First-principles data

Ta2PbC [No. 194]; r2SCAN meta-GGA; bulk modulus B: 150 GPa
Pa2Ni2In [No. 127]; r2SCAN meta-GGA; bulk modulus B: 133 GPa
LuBeCrO4 [No. 62]; r2SCAN meta-GGA; bulk modulus B: 193 GPa
Cu37In3Ga6Si6 [No. 160], (11-20) face; r2SCAN meta-GGA; surface energy γ: 1.16 J/m2
NdPdSb2 [No. 129], (101) face; r2SCAN meta-GGA; surface energy γ: 0.79 J/m2
TaV2Te6 [No. 12]; r²SCAN+rVV10; atomic volume: 27.0 Å³ per atom
(SF3)(BF4) [No. 19]; HSE06 hybrid DFT; computed minimum direct band gap: 7.76 eV
Ti5C4H [No. 87], spin-orbit: if heavy; isotropic Eliashberg theory in r²SCAN; r2SCAN-based isotropic Migdal–Eliashberg critical temperature corrected for spin-orbit interaction where applicable: 1.0 K
ScRhO3 [R-3]; r2SCAN meta-GGA; magnetic moment per atom: 0.00 μ_B/atom
ReGe2 [No. 12]; r2SCAN meta-GGA; ρ_calc: 11.40 g cm⁻³; atomization energy per atom: 5.07 eV per atom; density of states at the Fermi energy: 0.383 per eV per atom
HgBe5I12 [No. 5]; DD-RSH-CAM with spin-orbit coupling; computed band gap: 4.41 eV
MgTaN2 [No. 194]; r2SCAN meta-GGA; atomic volume: 10.3 Å³ per atom
AlAsO4 [No. 65], temperature: 300; HSE06 hybrid DFT; lattice contribution to the thermal conductivity at 300 K, maximum over all directions (Boltzmann transport, HSE06): 70.04 W m-1 K-1; average lattice thermal conductivity without isotope scattering at 300 K from the Boltzmann transport equation using HSE06: 49.93 W m-1 K-1; four-phonon scattering fraction for heat-carrying phonons at 300 K (BTE, HSE06): 4.3 %; cutoff MFP giving half of the total lattice thermal conductivity at 300 K by the BTE with the HSE06 hybrid functional: 74.2 nm; aa component of the lattice thermal conductivity tensor at 300 K (phonon Boltzmann equation, DFT-HSE06): 25.90 W m-1 K-1; κ_L along b at 300 K (BTE, HSE06): 53.57 W m-1 K-1
CuSiB6 [Cmce]; HSE06 hybrid DFT; computed band gap: 1.63 eV
SrCa(O2)2 [No. 12]; r2SCAN meta-GGA; atomic volume: 13.0 Å³ per atom
Ge6Sb3As [No. 6]; HSE06+D3; heat of formation: 0.09 eV per atom
YTa3O6 [P63/mcm], temperature: 300; r2SCAN meta-GGA; lattice thermal conductivity κ_L in the c direction at 300 K from the phonon BTE with the r2SCAN functional: 9.87 W m-1 K-1
Ni2GeSb [No. 187]; DFT (PBEsol); G: 54 GPa; modulus of elasticity: 145 GPa
TlBa8InSb6O24 [No. 119]; perturbation theory for the dielectric response (r²SCAN); optical dielectric constant entering the Fröhlich polaron model: 6.48
AgZn2GaSe4 [Pc]; DD-RSH-CAM with spin-orbit coupling; computed DD-RSH-CAM minimum direct gap minus fundamental gap: 0.00 eV
Ba4MgSb3O12 [No. 229]; r2SCAN meta-GGA; heat of formation: -2.43 eV per atom
KMg2SbP [P4/nmm], (100) surface; r²SCAN+rVV10; work function: 3.15 eV
Sr7Zr4Nb4O24 [No. 146]; DFT (PBEsol); computed band gap: 0.00 eV
HfGeTe4 [No. 31], temperature: 300; Boltzmann equation in r²SCAN+rVV10; mode-averaged phonon linewidth normalized by frequency at 300 K in r2SCAN with van der Waals corrections: 1.3 %; fraction of the phonon thermal conductivity carried by interband tunneling at 300 K (r2SCAN BTE): 3.31 %
Cu2BeSiSe4 [No. 82]; DFT (PBEsol); ρ_calc: 5.17 g cm⁻³; energy relative to the most stable decomposition products: 4 meV per atom
As2TeO8 [No. 76]; AMSET (on r²SCAN's bands); μ_e in the photodiode: 68.1 cm²/(V s); hole mobility in the photodiode: 4.5 cm²/(V s)
Sc4Ti2C5 [No. 12]; r2SCAN meta-GGA; magnetic moment per atom: 0.00 μ_B/atom
KSrLa3Te10 [No. 107]; r²SCAN, for the best-conducting or the mean polarisation; lowest plasmon energy for the electric field along the most conductive direction or averaged over directions: 2.29 eV
Nd4TaN5 [No. 12], (100) face; r2SCAN meta-GGA; surface energy γ: 1.22 J/m2
TaVO4 [No. 65], double counting: following, bands: r2scan, kelvin: 600, wavelength: 633; r²SCAN+DMFT at 600 K with no U on the anions; DMFT reflectance at 633 nm: 18 %; optical absorption coefficient α at λ = 633 nm (DMFT): 3.4 per μm; photon energy at α = 5 × 10⁴ cm⁻¹ for an insulator in DMFT: 2.1 eV; fraction of incident solar energy absorbed by the 200 nm insulating layer in DMFT: 48 %
Cu4CdSn [No. 187]; r2SCAN meta-GGA; heat of formation: 0.12 eV per atom
Li6Mg7Ni12Ta2O27 [No. 164]; r²SCAN+U; atomic volume: 9.2 Å³ per atom